Computed values

| Compound | Case | Functional | Remark | Result |
|---|---|---|---|---|
| one Ru atom on a free-standing InSe monolayer missing one Se atom from its upper face | - | r²SCAN+rVV10 | not checked against measurements; a trap on the path costs more to leave; from below, a trap on the path costs more to leave; assumes that the spin changes freely; leaving the opening costs more | barrier to pass through the sheet from where it lands (from above) 1.95 eV; barrier to pass through the sheet from where it lands (from below) 0.01 eV |
| gas-phase reaction [Ca(OtBu)2]2 → 2 Ca(OtBu)2 | - | a collision-limit estimate on r²SCAN-D4//PBE0-D3(BJ) | not checked against measurements | log10 of an upper bound on the high-pressure rate constant in s⁻¹ (200 °C) -7.0; log10 of an upper bound on the high-pressure rate constant in s⁻¹ (300 °C) -1.9; log10 of an upper bound on the high-pressure rate constant in s⁻¹ (400 °C) 1.6 |
| dissociation of adsorbed SiI$_{2}$N(CH$_{3}$)$_{2}$ into SiIN(CH$_{3}$)$_{2}$* and I* on Si-terminated Mo$_{3}$Si(110) | - | rev-vdW-DF2 | not checked against measurements | reaction energy (each species adsorbed separately) -0.08 eV |
| Al(N(CH$_{3}$)$_{2}$)(Cp)* → Al(Cp)* + N(CH$_{3}$)$_{2}$* on Al/Co-terminated CoAl(110) | - | harmonic transition-state theory on RPBE//rev-vdW-DF2 | - | log10 of the forward rate constant in s⁻¹ (200 °C) 3.1; log10 of the forward rate constant in s⁻¹ (300 °C) 4.9; log10 of the forward rate constant in s⁻¹ (400 °C) 6.2; log10 of the backward rate constant in s⁻¹ (300 °C, per site at unit coverages) 4.8 |
| gas-phase reaction CoCl2(NHMe2) → CoCl2 + HNMe2 | - | a collision-limit estimate on ωB97M(2)//PBE0-D3(BJ) | not checked against measurements | log10 of an upper bound on the high-pressure rate constant in s⁻¹ (200 °C) 3.4; log10 of an upper bound on the high-pressure rate constant in s⁻¹ (300 °C) 5.8; log10 of an upper bound on the high-pressure rate constant in s⁻¹ (400 °C) 7.5 |
| gas-phase ion-pair formation e⁻ + SnH2(OMe) → SnH2⁻ + OCH3⁺ (rearranged) + e⁻ | - | PBE0-D3(BJ)//ωB97X-D3(BJ) | not checked against measurements | thermochemical threshold energy at 0 K 8.23 eV |
| amorphous In-Ga-Zn oxide (In:Ga:Zn = 5:1:6) | Ga atom (bonded to 4 O; 3.15 Å from the defect) at interstitial H (charge -1; as H on metal; nearest metals In at 1.9 Å, Zn at 1.9 Å, Zn at 2.4 Å, In at 2.5 Å and Ga at 3.2 Å) | r2SCAN meta-GGA | such values missed their lab check; a learned potential made the glass; usually not the lowest form at this charge | quadrupole coupling C_Q of ⁷¹Ga -18.3 MHz; field-gradient asymmetry η 0.50 |
| OH-terminated amorphous Al$_{2}$O$_{3}$ (7.2 OH nm⁻²) | reaction Mo(CO)6 → Mo(CO)5* + CO at a full inhibitor layer of isopropanol (bound by iPrOH + OH* → C3H7O* + H2O; 3.6 per nm²), 1.11 nm² cell, gas at 10 Pa | transition-state theory on optB88-vdW//r²SCAN+rVV10 | not checked against measurements; a surface atom is drawn up, over an unknown barrier; from a constrained structure, not a true saddle; one patch of a glass that a learned potential made; the final products' energy is unknown; the slab has a lower form; with estimated vibrations | log10 of the net rate per site in s⁻¹, ignoring competing reactions (150 °C) -45.8; log10 of the net rate per site in s⁻¹, ignoring competing reactions (250 °C) -37.1; log10 of the net rate per site in s⁻¹, ignoring competing reactions (350 °C) -31.2 |
| H-terminated Si(110) (except at the reaction site) | reaction Si2Cl6(g) → SiCl3* + SiCl3* (dissociative adsorption) at two bonded surface atoms (bare Si and bare Si), 1.25 nm² cell | r²SCAN+rVV10 | not checked against measurements | reaction energy (from the separated reactants to the product) -1.89 eV |
| gas-phase dissociation IrCp(CO)(OH2)⁺ → Ir(CO)(OH2)⁺ + Cp | - | ωB97M-V//ωB97X-D3(BJ) | not checked against measurements | dissociation energy at 0 K 4.23 eV |
| AbA/BcB/CaC-stacked 3-layer WSe$_{2}$ | sites lettered from the bottom, anions in capitals, in an applied vertical field D/ε0, positive upward, atoms held fixed | r²SCAN+rVV10 | not checked against measurements | calculated band gap at 2 V/nm 1.137 eV |
| bare Ir(111) slab | reaction MoO2Cl2 → MoO2Cl* + Cl*, 1.02 nm² cell | rev-vdW-DF2//r²SCAN+rVV10 | r2SCAN+rVV10 missed its lab check on barriers; a higher saddle may lie on the way | transition-state energy (relative to the separated reactants) -1.83 eV; largest barrier from a minimum on the path itself 0.04 eV |